r²SCAN gives P substituting for Co at the coincidence interface of B20 CoSi(001) with N-terminated TiN(111) (solute coverage 1 atom per 1.15 nm², 6:15 coincidence cell, 0° rotation, TiN strained 1.5% and -2.4%) (remark: not checked against measurements; an idealized interface, with no sites tried inside the TiN; r2SCAN probably overstates its magnetism; may not be fully relaxed; the host has moments that may be an artifact; the interface was relaxed in a higher electronic state; the solute relaxes over 1 Å off that site) a segregation energy at the most stable site, relative to a substitutional site in bulk CoSi (negative = favorable segregation) of -3.59 eV.
r²SCAN predicts that Al in place of Co at the B20 CoSi(001) ∥ O-terminated α-quartz SiO₂(0001) coincidence interface (substituting for Co 0.5 Å from the interface plane, towards the SiO2, one solute atom per 1.54 nm², matched at 8:7 surface cells, rotated by 0°, SiO2 strained by 2.9% and 1.8%) (remark: not checked against measurements; an idealized interface, with no sites tried inside the SiO2; the partner has distorted; r2SCAN probably overstates its magnetism; the host has moments that may be an artifact; the interface was relaxed in a higher electronic state; the boundary rebuilt around the solute; the solute relaxes over 1 Å off that site) has a solute binding energy relative to a substitutional site in bulk CoSi, negative if bound of -2.10 eV.